a (10-1)-oriented O8SnZr3 surface (P2, #3) was studied in G₀W₀@r2SCAN, with the vacuum from r2SCAN, where its ionisation energy by G0W0 at the most stable face equals 7.89 eV and its electron affinity by G0W0 at the most stable face equals 2.21 eV. Within band alignment in G0W0 (on r2SCAN's bands), a (110)-oriented HgNa2O2 surface (I4/mmm, #139) is found to have an ionisation energy by G0W0 at the most stable face of 6.17 eV and an electron affinity by G0W0 of 2.74 eV. Within band alignment in G0W0 (on r2SCAN's bands), a (112)-oriented In4O12Sn3 surface (P-1, #2) is found to have an ionisation energy by G0W0 at the most stable face of 8.60 eV and an electron affinity by G0W0 at the most stable face of 5.46 eV. a (10-2)-oriented Al2O11Te4 surface (P2_1/c, #14) was studied in band alignment in G0W0 (on r2SCAN's bands), where its ionisation energy by G0W0 at the most stable face equals 6.94 eV and its electron affinity by G0W0 equals 2.14 eV. Within band alignment in G0W0 (on r2SCAN's bands), a (010)-oriented BaMg2S3 surface (Immm, #71) is found to have an ionisation energy by G0W0 at the most stable face of 6.37 eV and an electron affinity by G0W0 of 2.62 eV. a (10-10)-oriented AsBBaO5 surface (P3_121, #152) was studied in band alignment in G0W0 (on r2SCAN's bands), where its ionisation energy by G0W0 at the most stable face equals 9.14 eV and its electron affinity by G0W0 equals 1.87 eV. Within band alignment in G0W0 (on r2SCAN's bands), the (100) surface of SrSi7N10 (Pc) (remark: from the mean of two faces 0.5 eV apart) is found to have an ionisation energy by G0W0 at the most stable face of 6.77 eV and an electron affinity by G0W0 at the most stable face of 0.73 eV. Within band alignment in G0W0 (on r2SCAN's bands), a (110)-oriented Bi3GaO6 surface (Cmc2_1, #36) (remark: the crystal distorts in a learned potential) is found to have an ionisation energy by G0W0 at the most stable face of 6.46 eV and an electron affinity by G0W0 of 2.64 eV. a (001)-oriented HfLaO4Tl surface (P4/nmm, #129) was studied in band alignment in G0W0 (on r2SCAN's bands), where its ionisation energy by G0W0 at the most stable face equals 5.11 eV and its electron affinity by G0W0 equals 1.63 eV. The (110) surface of MgTe (F-43m) was studied in band alignment in G0W0 (on r2SCAN's bands), where its ionisation energy by G0W0 at the most stable face equals 7.25 eV and its electron affinity by G0W0 equals 3.07 eV. a (110)-oriented rutile O2Sn surface was studied in band alignment in G0W0 (on r2SCAN's bands), where its ionisation energy by G0W0 at the most stable face equals 9.52 eV and its electron affinity by G0W0 equals 6.56 eV. In experiments on O2Sn (P42/mnm), the ionisation energy is 8.6 eV and the electron affinity is 4.45 eV. a (001)-oriented BaO3Sr2 surface (Immm, #71) was studied in band alignment in G0W0 (on r2SCAN's bands), where its ionisation energy by G0W0 at the most stable face equals 4.82 eV and its electron affinity by G0W0 at the most stable face equals 0.22 eV. Within G₀W₀@r2SCAN, with the vacuum from r2SCAN, a (111)-oriented O4SnZr surface (P2/c, #13) (remark: about 0.4 eV less on a face of like energy) is found to have an ionisation energy by G0W0 at the most stable face of 8.83 eV and an electron affinity by G0W0 at the most stable face of 3.13 eV. a (010)-oriented B3BiCa4O10 surface (Cm, #8) was studied in band alignment in G0W0 (on r2SCAN's bands) (remark: from the mean of two faces 0.4 eV apart; a learned potential puts a cut that couldn't be used 0.28 J/m² lower), where its ionisation energy by G0W0 at the most stable face equals 6.62 eV and its electron affinity by G0W0 at the most stable face equals 1.57 eV. Within band alignment in G0W0 (on r2SCAN's bands), a (100)-oriented Cd2S3Zn surface (Imm2, #44) is found to have an ionisation energy by G0W0 at the most stable face of 7.17 eV and an electron affinity by G0W0 of 4.55 eV. Within band alignment in G0W0 (on r2SCAN's bands), the (001) surface of Sr3Al2O6 (I4/mmm) is found to have an ionisation energy by G0W0 at the most stable face of 5.25 eV and an electron affinity by G0W0 at the most stable face of 0.67 eV. Within band alignment in G0W0 (on r2SCAN's bands), the (10-10) surface of ScAlCO (P63mc) is found to have an ionisation energy by G0W0 at the most stable face of 4.87 eV and an electron affinity by G0W0 of 2.29 eV. a (111)-oriented double perovskite Cl6Cs2NaY surface was studied in band alignment in G0W0 (on r2SCAN's bands) (remark: about 1.4 eV more on a face of like energy), where its ionisation energy by G0W0 at the most stable face equals 8.26 eV and its electron affinity by G0W0 at the most stable face equals -0.19 eV. a (110)-oriented zinc-blende Ge0.5Si0.5 surface was studied in band alignment in G0W0 (on r2SCAN's bands), where its ionisation energy by G0W0 at the most stable face equals 5.63 eV and its electron affinity by G0W0 equals 4.38 eV. The (110) surface of Sc2Ge2O7 (Fd-3m) was studied in band alignment in G0W0 (on r2SCAN's bands), where its ionisation energy by G0W0 at the most stable face equals 8.42 eV and its electron affinity by G0W0 equals 1.96 eV. The (110) surface of zinc-blende CdTe (F-43m) was studied in band alignment in G0W0 (on r2SCAN's bands), where its ionisation energy by G0W0 at the most stable face equals 6.30 eV and its electron affinity by G0W0 equals 4.52 eV. Experiment gives the (110) surface of CdTe (F-43m) an ionisation energy of 5.79 eV (single crystal, (110) face, 1x1 surface). Experiment gives CdTe (zinc blende, F-43m) an electron affinity of 4.3 eV. a (10-1)-oriented AlLi5O8Si2 surface (C2, #5) was studied in band alignment in G0W0 (on r2SCAN's bands), where its ionisation energy by G0W0 at the most stable face equals 9.30 eV and its electron affinity by G0W0 equals 0.88 eV. a (0001)-oriented MoSSe surface (P-3m1, #164) was studied in band alignment in G0W0 (on r2SCAN's bands) (remark: about 0.7 eV less on a face of like energy), where its ionisation energy by G0W0 at the most stable face equals 6.05 eV and its electron affinity by G0W0 equals 4.84 eV. Within band alignment in G0W0 (on r2SCAN's bands), a (100)-oriented Li2O4Te surface (P4_122, #91) is found to have an ionisation energy by G0W0 at the most stable face of 8.48 eV and an electron affinity by G0W0 of 2.88 eV. The (0001) surface of alpha-Ga2O3 (R-3c) was studied in band alignment in G0W0 (on r2SCAN's bands), where its ionisation energy by G0W0 at the most stable face equals 8.40 eV and its electron affinity by G0W0 at the most stable face equals 3.09 eV. Experiment gives Ga2O3 (β) an electron affinity of 4 eV (bulk). a (001)-oriented CsF3Na2 surface (Immm, #71) was studied in band alignment in G0W0 (on r2SCAN's bands), where its ionisation energy by G0W0 at the most stable face equals 9.02 eV and its electron affinity by G0W0 equals -1.19 eV. a (100)-oriented AsF6Na surface (Fm-3m, #225) was studied in band alignment in G0W0 (on r2SCAN's bands), where its ionisation energy by G0W0 at the most stable face equals 13.57 eV and its electron affinity by G0W0 at the most stable face equals 1.89 eV. Within band alignment in G0W0 (on r2SCAN's bands), a (100)-oriented zircon-type LuO4V surface (I4_1/amd, #141) is found to have an ionisation energy by G0W0 at the most stable face of 9.14 eV and an electron affinity by G0W0 at the most stable face of 4.01 eV. A (0001)-oriented surface of barium fluorapatite (Ba5FO12P3) was studied in band alignment in G0W0 (on r2SCAN's bands), where its ionisation energy by G0W0 at the most stable face equals 7.09 eV and its electron affinity by G0W0 at the most stable face equals -1.14 eV. a (001)-oriented matlockite-type ClFSr surface (P4/nmm, #129) was studied in band alignment in G0W0 (on r2SCAN's bands), where its ionisation energy by G0W0 at the most stable face equals 10.12 eV and its electron affinity by G0W0 at the most stable face equals 0.87 eV. Within band alignment in G0W0 (on r2SCAN's bands), a (100)-oriented Bi3CaO6 surface (C2/c, #15) is found to have an ionisation energy by G0W0 at the most stable face of 4.75 eV and an electron affinity by G0W0 of 2.53 eV. Within band alignment in G0W0 (on r2SCAN's bands), a (010)-oriented BeLi2O4Si surface (Pc, #7) is found to have an ionisation energy by G0W0 at the most stable face of 9.19 eV and an electron affinity by G0W0 at the most stable face of -0.66 eV.